Computed values

Compound & Space group & Case & Theory & Remark & Result \\
\hline
MnFeGa & I4mm & - & HSE12s & doubtful & atomic volume 15.3 Å^3/atom \\
MgSnSeO6 & P312 & - & DFT-PBEsol & doubtful & directionally averaged hole effective mass (harmonic mean) 3.810 m₀ \\
NaCaP & F$\bar{4}$3m & - & mBEEF & - & ΔE$_{f}$ -0.98 eV per atom \\
Mo3Ru & P4/mmm & - & DFT-PBEsol & - & atomic volume 14.9 Å^3/atom \\
ScSb$_{2}$Se$_{2}$S$_{2}$Br & C2/m & +2% uniaxial deformation along [010] & DFT (LDA) & - & atomic volume 23.3 Å^3/atom \\
BaAlGaO$_{4}$ & Cc & - & AK13 & - & directionally averaged hole effective mass (harmonic mean) 1.933 m₀ \\
PtAuIn$_{2}$ & P$\bar{3}$m1 & - & vdW-DF-cx & - & ΔE$_{f}$ -0.34 eV per atom \\
Na$_{2}$ZnO$_{2}$ & I4/mmm & - & DFT-PBEsol & - & isotropic shear modulus μ (Hill approximation) 22.84 GPa; VRH Young's modulus 59.26 GPa; single-crystal elastic constant C11 77.57 GPa; single-crystal elastic constant C12 21.56 GPa; single-crystal elastic constant C13 23.94 GPa \\